DFT results

At the r2SCAN meta-GGA level, the BaGe2La2ORu2(0 0 1) surface (space group P4/nmm, tetragonal) shows a surface energy per unit area of 0.40 J m⁻².